The point defect O_i in low quartz (SiO2) (charge -1, spin 1/2, about C1 symmetry, nucleus: O with 2 Si at 1.70 to 1.82 Å, part of the defect and with the most spin) was studied in DFT-HSE06 (remark: the sign means little, as η is near 1), where its quadrupole coupling eQVzz/h of ¹⁷O equals -7.66 MHz and its field-gradient asymmetry η equals 0.90.